Simulation summary

- SbTe in Pm: r²SCAN+rVV10 D_calc 6.50 g/cc, formation energy ΔEcp relative to the most competing phases 31 meV per atom, energy of cohesion 2.73 eV per atom, Fermi-level density of states 0.43 per eV per atom
- PdS4Zr2 in C2/m: r2SCAN D_calc 4.69 g/cc, formation energy ΔEcp relative to the most competing phases -3 meV per atom, energy of cohesion 5.45 eV per atom
- Ac2AsSe in P4/mmm: r2SCAN D_calc 7.79 g/cc, formation energy ΔEcp relative to the most competing phases 12 meV per atom, energy of cohesion 5.13 eV per atom, Fermi-level density of states 0.34 per eV per atom
- C8Sc3Ti6 in P-31m: r2SCAN D_calc 4.36 g/cc, formation energy ΔEcp relative to the most competing phases 42 meV per atom, energy of cohesion 6.78 eV per atom, Fermi-level density of states 0.14 per eV per atom
- As2O9Si3 in I-43m: r2SCAN D_calc 3.48 g/cc, formation energy ΔEcp relative to the most competing phases 18 meV per atom, energy of cohesion 5.61 eV per atom
- Cd2CuGaTe4 in I-42m: r²SCAN+rVV10 D_calc 5.88 g/cc, formation energy ΔEcp relative to the most competing phases 24 meV per atom, energy of cohesion 2.86 eV per atom
- FeGa2Ni12Sb in I4/mmm: r2SCAN D_calc 9.30 g/cc, formation energy ΔEcp relative to the most competing phases 19 meV per atom, energy of cohesion 4.48 eV per atom, Fermi-level density of states 0.70 per eV per atom
- S5Ta9 in P4/nmm: r2SCAN D_calc 12.03 g/cc, formation energy ΔEcp relative to the most competing phases 93 meV per atom, energy of cohesion 6.86 eV per atom, Fermi-level density of states 0.51 per eV per atom
- Be7Cu16Ge8SrTe32 in P-4: HSEsol D_calc 5.86 g/cc, formation energy ΔEcp relative to the most competing phases 35 meV per atom
- Ag3Po2 in P-421m: r2SCAN D_calc 8.98 g/cc, formation energy ΔEcp relative to the most competing phases 45 meV per atom, energy of cohesion 2.56 eV per atom, Fermi-level density of states 0.57 per eV per atom
- RaSe5Sn2 in Pbam: r²SCAN+rVV10 D_calc 5.90 g/cc, formation energy ΔEcp relative to the most competing phases 85 meV per atom, energy of cohesion 3.61 eV per atom
- SnGeO4 in P2/c: r2SCAN D_calc 6.75 g/cc, energy of cohesion 4.85 eV per atom
- MgSi2Te6Y in R3: r²SCAN+rVV10 D_calc 5.02 g/cc, energy of cohesion 3.70 eV per atom, Fermi-level density of states 0.864 per eV per atom
- Ba15O19Ru3 in Pmmm: r2SCAN D_calc 6.25 g/cc, energy of cohesion 5.28 eV per atom, Fermi-level density of states 0.067 per eV per atom
- molybdenum trioxide (MoO3) in Pnma: r²SCAN+U D_calc 4.57 g/cc, formation energy ΔEcp relative to the most competing phases 43 meV per atom [experimental value: MoO3 (rhombic, Pnma): density = 4.7 g/cm³]
- hexagonal InNi2 in P63/mmc: PBEsol D_calc 9.56 g/cc, formation energy ΔEcp relative to the most competing phases 99 meV per atom, Fermi-level density of states 0.53 per eV per atom
- BCLa2 in Cmcm: r2SCAN D_calc 5.77 g/cc, formation energy ΔEcp relative to the most competing phases 145 meV per atom, energy of cohesion 5.68 eV per atom, Fermi-level density of states 0.50 per eV per atom
- CsNb3O6 in P-62m: r2SCAN D_calc 4.89 g/cc, formation energy ΔEcp relative to the most competing phases 59 meV per atom, energy of cohesion 6.30 eV per atom
- CdNi26Pt49Rh2 in P3: r2SCAN D_calc 17.19 g/cc, formation energy ΔEcp relative to the most competing phases -2 meV per atom, energy of cohesion 5.40 eV per atom, Fermi-level density of states 0.47 per eV per atom
- Ga12Ir13Si16 in Pm-3m: r2SCAN D_calc 10.12 g/cc, formation energy ΔEcp relative to the most competing phases 9 meV per atom, energy of cohesion 5.46 eV per atom, Fermi-level density of states 0.27 per eV per atom
- MgNb2O5 in Cmcm: r2SCAN D_calc 4.80 g/cc, formation energy ΔEcp relative to the most competing phases 140 meV per atom, energy of cohesion 6.34 eV per atom
- NbSnTa14 in Cmmm: r2SCAN D_calc 15.66 g/cc, formation energy ΔEcp relative to the most competing phases 43 meV per atom, energy of cohesion 7.58 eV per atom, Fermi-level density of states 1.12 per eV per atom
- Nb4S8Zn in P63/mmc: r2SCAN D_calc 4.76 g/cc, formation energy ΔEcp relative to the most competing phases 12 meV per atom, energy of cohesion 5.14 eV per atom, Fermi-level density of states 0.32 per eV per atom
- Co2TcO4(OH)3 in R-3: r²SCAN+U+rVV10 D_calc 3.83 g/cc, formation energy ΔEcp relative to the most competing phases 5 meV per atom